With rev-vdW-DF2, we obtain for GeBi₄Te₇ [P-3m1] (+6.75% shear strain between [1-100] and [0001]) an avg. NN distance rNN of 3.038 Å, a min. Ge–1NN distance of 2.961 Å and a distance from germanium to the furthest atom in its first coordination sphere of 3.039 Å.
Calculations on a sheet of ZnAl2Se4 with PBEsol yield an avg. NN distance rNN of 2.395 Å, a thickness d from the bottommost to the topmost atom of 9.496 Å, a unit-cell parameter a of 3.832 Å and an average distance from the Se site to the atoms in its nearest-neighbour shell of 2.429 Å.
With PBE, we obtain for CoNi₃Si₄ (cobalt nickel silicide) [Pm] (+4.5% shear strain between [100] and [010]) an avg. NN distance rNN of 2.275 Å, a min. Co–1NN distance of 2.264 Å and a distance from cobalt to the furthest atom in its first coordination sphere of 2.405 Å.
Calculations on InCuS₂ (indium copper sulfide) [P3m1] (on the lattice of ScCuS2) with PBEsol yield an avg. NN distance rNN of 2.272 Å and an avg. NN distance at the In site (6 neighbors) of 2.601 Å.
With PBEsol, we obtain for Cs2Zn3GeAs4 [C222] (on the lattice of Rb2Zn3GeAs4) an avg. NN distance rNN of 2.723 Å and an avg. NN distance at the Cs site (20 neighbors) of 3.911 Å.
With PBE, we obtain for ordered Ge₀.₆Si₀.₄ [R3m] (-2.4% biaxial strain in the (0001) plane, other dimensions held) an avg. NN distance rNN of 2.387 Å, a min. Ge–1NN distance of 2.387 Å and a distance from germanium to the furthest atom in its first coordination sphere of 2.466 Å.
With r2SCAN+D3(BJ), we obtain for HfSSe [R3m] (+2.4% uniaxial strain along [1-100], other dimensions held) an avg. NN distance rNN of 2.604 Å, a min. Hf–1NN distance of 2.561 Å and a distance from hafnium to the furthest atom in its first coordination sphere of 2.711 Å.
Calculations on rock-salt lithium iodide (-3% biaxial strain in the (001) plane, other dimensions held) with PBEsol yield an avg. NN distance rNN of 2.863 Å, a min. Li–1NN distance of 2.863 Å and a distance from lithium to the furthest atom in its first coordination sphere of 2.951 Å.
With PBE, we obtain for buetschliite (K₂CaC₂O₆) (-1.5% biaxial strain in the (0001) plane, other dimensions held) an avg. NN distance rNN of 1.670 Å, a min. Ca–1NN distance of 2.323 Å and a distance from calcium to the furthest atom in its first coordination sphere of 2.323 Å.
Calculations on WPBr [P-6m2] (on the lattice of WAsBr) with PBE+D3(BJ) yield an avg. NN distance rNN of 2.577 Å and an avg. NN distance at the P site (3 neighbors) of 2.487 Å.
With r2SCAN, we obtain for pyrochlore AgTaO3 [Fd-3m] (+2.4% biaxial strain in the (110) plane, other dimensions held) an avg. NN distance rNN of 2.128 Å, a min. O–1NN distance of 1.965 Å and a distance from oxygen to the furthest atom in its first coordination sphere of 2.006 Å.
With PBEsol, we obtain for ordered Cd₀.₇₅Zn₀.₂₅S [P-43m] (+4.5% shear strain between [001] and [110]) an avg. NN distance rNN of 2.404 Å, a min. S–1NN distance of 2.329 Å and a distance from sulfur to the furthest atom in its first coordination sphere of 2.524 Å.
With PBE, we obtain for intermetallic Ni₂PdSn [F-43m] (on the lattice of Ni2CuSn) an avg. NN distance rNN of 2.600 Å and an avg. NN distance at the Pd site (8 neighbors) of 2.600 Å.
With PBE, we obtain for Pt₁₀AuAlP₂ (platinum gold aluminum phosphide) [Pmmm] (+2.25% biaxial strain in the (001) plane, other dimensions held) an avg. NN distance rNN of 2.544 Å, a min. Au–1NN distance of 2.922 Å and a distance from gold to the furthest atom in its first coordination sphere of 2.959 Å.
Calculations on a 2D sheet of HfTiZr₂Te₈ (hafnium titanium zirconium telluride) with PBE yield an avg. NN distance rNN of 2.852 Å, a thickness d from the bottommost to the topmost atom of 3.643 Å, a unit-cell parameter a of 7.838 Å, a b-axis length of 13.58 Å and an avg. NN distance at the Ti site (6 neighbors) of 2.821 Å.
With PBE, we obtain for magnesioferrite (magnesium ferrite) (on the lattice of MnFe2O4) an avg. NN distance rNN of 1.987 Å and an avg. NN distance at the Mg site (4 neighbors) of 1.968 Å.
With LDA, we obtain for iron(II) oxide [Fm-3m] (+2% biaxial strain in the (001) plane, other dimensions held) an avg. NN distance rNN of 2.088 Å, a min. O–1NN distance of 2.088 Å and a distance from oxygen to the furthest atom in its first coordination sphere of 2.130 Å.
Calculations on SrZn₂As₂ (strontium zinc arsenide) [P-3m1] (on the lattice of SrMn2As2) with PBEsol yield an avg. NN distance rNN of 2.534 Å and an avg. NN distance at the Zn site (4 neighbors) of 2.453 Å.
With PBEsol, we obtain for InGa3P4 [R3m] (+3% biaxial strain in the (0001) plane, other dimensions held) an avg. NN distance rNN of 2.401 Å, a min. Ga–1NN distance of 2.367 Å and a distance from gallium to the furthest atom in its first coordination sphere of 2.445 Å.
Calculations on Ga₂SeTe₂ [R-3m] (on the lattice of Sb2SeTe2) with rev-vdW-DF2 yield an avg. NN distance rNN of 2.829 Å and an avg. NN distance at the Ga site (6 neighbors) of 2.892 Å.
With PBEsol, we obtain for CdZnAs2S7 [C2] (on the lattice of CdZnV2S7) an avg. NN distance rNN of 2.224 Å and an avg. NN distance at the As site (4 neighbors) of 2.449 Å.
Calculations on a 2D sheet of NbSeTe (+2% biaxial strain in its plane) with PBEsol yield an avg. NN distance rNN of 2.652 Å, a thickness d from the bottommost to the topmost atom of 3.821 Å, a min. Nb–1NN distance of 2.576 Å and a distance from niobium to the furthest atom in its first coordination sphere of 2.814 Å.
Calculations on vanadium pentoxide [Cmmm] (on the lattice of Ta2O5) with PBEsol yield an avg. NN distance rNN of 1.896 Å and an avg. NN distance at the V site (6 neighbors) of 2.006 Å.
Calculations on Al6ScInN8 [R-3m] (+2% biaxial strain in the (0001) plane, other dimensions held) with PBE yield an avg. NN distance rNN of 2.115 Å, a min. Al–1NN distance of 2.077 Å and a distance from aluminum to the furthest atom in its first coordination sphere of 2.112 Å.